Formula & Case & Theory & Remark & Result \\
\hline
amorphous SiO2 surface with an OH density of 4.1 nm⁻² & reaction O-[C4H12NSi]* + WF6 → O-WF5* + [C4H12NSi]F at a full inhibitor layer of bis(dimethylamino)dimethylsilane (bound by SiMe2(NMe2)2 + H* → SiC4H12N* + C2H7N; 2.1 per nm²), less one molecule per cell,, at a gas pressure of 10 Pa, in a 1.45 nm² simulation cell & transition-state theory on rev-vdW-DF2//r2SCAN+rVV10 & not checked against measurements; one patch of a glass that a learned potential made; the reference layer relaxed to a lower form; the slab has a lower form; with estimated vibrations & log10 k_fwd (k_fwd in s⁻¹, adsorbed reactant) at 400 °C -4.0 \\
amorphous Si3N4 surface with 4.3 NH2 nm⁻² and 4.3 NH nm⁻² & reaction NH2* + EtOH → OEt* + NH3 (EtOH = ethanol), at a gas pressure of 10 Pa, in a 1.16 nm² simulation cell & transition-state theory on HSE06-D3(BJ)//r2SCAN+rVV10 & r2SCAN+rVV10 missed its lab check on sticking probabilities; its edge-sharing tetrahedra may be unusually reactive; one patch of a glass that a learned potential made; the slab has a lower form; with estimated vibrations & log10 k_fwd (k_fwd in s⁻¹, adsorbed reactant) at 250 °C -5.1 \\